r2SCAN run on Ti5Co6Zn (Immm) finished: average Ti Bader charge = 1.35 e, average Co Bader charge = -1.11 e, average Zn Bader charge = -0.07 e
r²SCAN+U run on Ac4Co3FeO12 (P-1) finished: ΔE_hull = 6 meV per atom, ρ = 9.15 g/cm^3, SOC-corrected formation energy = -2.615 eV atom⁻¹
r2SCAN run on Nb2CoRh5 (Amm2) finished: d(log moment)/d(log volume) = 1.46, incompressibility K = 254 GPa
r²SCAN shifted to the HSE06 gap run on PbBiO(PO4) (P-1) finished: E_onset (direct absorption, α = 1/μm) = 4.83 eV, calculated absorption edge offset above Eg = 0.16 eV, E_onset (direct absorption, α = 10/μm) = 5.06 eV, absorption coefficient at 589 nm from direct transitions = 0.00 per μm, ideal solar cell efficiency η (thickness L = 0.5 μm, direct absorption) = 0.0 %
r2SCAN run on La3SbO7 (Cmcm) finished: hole effective mass along b = 1.1 mₑ, hole effective mass along the a axis = 2.9 mₑ, mh* (∥ c) = 5.5 mₑ
r2SCAN run on ScHf2Zr4Ti (P4/mmm) finished: Ti 3d orbital occupancy per atom = 2.7, EF-referenced center of mass of the occupied Ti 3d partial DOS = -1.16 eV
r²SCAN+rVV10 shifted to the HSE06 gap run on InHS (C2/m) finished: static refractive index n(0) = 2.27, clamped-ion dielectric permittivity ε(∞) = 5.17, refractive index n (λ = 589 nm) = 2.43, birefringence in the long-wavelength limit = 0.035, birefringence Δn at 589 nm = 0.108, E_onset (direct absorption, α = 1/μm) = 2.65 eV
r2SCAN run on Ti4CuZn3 (P4/mmm) finished: DOS at EF = 0.55 per eV per atom
r2SCAN run on Y2ScIn (P4/mmm) finished: L* = 78, a* (CIELAB colour) = 3, b* (CIELAB color) = 17, chroma (C*ab) = 17
r2SCAN run on Ti4W2Ge3C3 (C2/c) finished: Ti 3d partial density of states at the Fermi level per eV per Ti atom = 0.83, W 5d partial density of states at the Fermi level per eV per W atom = 0.64, Ge 4s partial density of states at the Fermi level per eV per Ge atom = 0.026, Ge 4p partial density of states at the Fermi level per eV per Ge atom = 0.25, C 2p partial density of states at the Fermi level per eV per C atom = 0.068
HSE06 run on Sc6As2TeSe3 (C2/m) finished: calculated band-gap energy (incl. SOC) = 0.00 eV
r2SCAN run on Zr2Al (Cmcm) finished: formation energy from the elements = -0.3 eV atom⁻¹
r2SCAN run on BaNi3Cu2 (P6/mmm) finished: mean Ni spin magnetic moment including the spin polarization it induces = 0.21 μB
r2SCAN run on TmFe4Ge2 (P42/mnm) finished: Tm 5d partial density of states at the Fermi level per eV per Tm atom = 0.35, Fe 3d partial density of states at the Fermi level per eV per Fe atom = 0.55, Ge 4s partial density of states at the Fermi level per eV per Ge atom = 0.020, Ge 4p partial density of states at the Fermi level per eV per Ge atom = 0.31
r2SCAN run on Pt6AgSb (Fm-3m) (remark: metallic, and in good metals electrons carry most of the heat) finished: K/μ = 4.13, longitudinal wave speed cL = 4.00 km/s, S-wave velocity VS = 1.71 km/s, average speed of sound = 1.93 km/s, Debye temp. = 228 K, κL,min = 0.65 W m⁻¹ K⁻¹
r2SCAN run on Sc4NiPt2 (R-3m) finished: density of states at the Fermi level with spin-orbit coupling = 0.54 per eV per atom, cohesive energy with SOC = 5.37 eV atom⁻¹